{"compound": "trigonal nickel bismuth telluride NiBiTe", "space_group": "#156", "method": "DFT-LDA", "volume [Å^3/atom]": 23}
{"compound": "hexagonal intermetallic NbCuAg", "space_group": "#194", "method": "HSE06 hybrid DFT", "volume [Å^3/atom]": 15}
{"compound": "monoclinic Na2LaBiSe2S2", "space_group": "#10", "method": "PET-OMat-S (machine-learned potential)", "volume [Å^3/atom]": 27}
{"compound": "tetragonal Pb2Fe2OS2F2", "space_group": "#139", "system": "-1% biaxial strain in the (001) plane", "method": "HSE06 hybrid DFT", "volume [Å^3/atom]": 17}